Computed values

compound; symmetry; system; theory; ω at 50% κph accumulation (100 nm grains) [1/cm]; ω at 90% κph accumulation (100 nm grains) [1/cm]
CaMgIn4S8; R3m; at 300 K; r2SCAN; 38; 127
BaSr2Si3O9; P-1; at 600 K; r2SCAN; 62; 461
GdBi2O4Br; P4/mmm; at 600 K; r2SCAN; 61; 322
BaV(PO4)2; C2/m; at 300 K; r2SCAN+U; 135; 401
PdCrF6; P-1; at 600 K; r2SCAN+U; 80; 205
Ce3MnGaS7; P63; at 300 K; r2SCAN; 40; 109
La2Fe2O3S2; I4/mmm; at 300 K; r2SCAN; 104; 377
Sc2GeBr2; R-3m; at 300 K; r2SCAN+rVV10; 71; 157
MgV2O2F6; P1; at 600 K; r2SCAN+U; 64; 356
BeGaAlSe4; I-4; at 300 K; r2SCAN; 65; 127
CaAlAsO; P63mc; at 300 K; r2SCAN; 99; 186
FeZr6Cl14; Cmce; at 300 K; r2SCAN+rVV10; 31; 147
Ba3TeSe2; P-3m1; at 300 K; r2SCAN+rVV10; 59; 93
La2NiTiO6; P21/c; at 300 K; r2SCAN+U; 64; 229
SnO; Pmn21; at 300 K; r2SCAN+rVV10; 53; 154
Sr2Hf7O16; R-3; at 600 K; r2SCAN; 70; 173
Sr3B2Se6; C2/c; at 600 K; r2SCAN+rVV10; 40; 86
Al2SnO4F2; Pnma; at 600 K; r2SCAN; 84; 346
AgAlSe2; P42/m; at 300 K; r2SCAN+rVV10; 68; 158
Ruddlesden-Popper K3Zn2F7; -; at 300 K; r2SCAN; 78; 289
K2CaThSe4; P2/m; at 600 K; r2SCAN+rVV10; 56; 117
ScP2S6; R3; at 300 K; r2SCAN+rVV10; 50; 108
Tb2O2S; P-3m1; at 600 K; r2SCAN; 87; 181
Ca3C3Se; P-6m2; at 300 K; r2SCAN; 93; 252
MgZnPdO4; Imma; at 300 K; r2SCAN; 100; 281
Ba2Zr7O16; R-3; at 300 K; r2SCAN; 78; 216
CoGaAlO4; P41; at 300 K; r2SCAN+U; 107; 209
DyPS4; I41/acd; at 300 K; r2SCAN; 37; 93
Sr2CoUO6; P21/c; at 600 K; r2SCAN+U; 65; 491
Ca3Fe2N4; Imm2; at 600 K; r2SCAN; 79; 237
chalcopyrite LiInTe2; -; at 300 K; r2SCAN+rVV10; 31; 66
Cd4BeTe5; I-4; at 300 K; r2SCAN+rVV10; 29; 84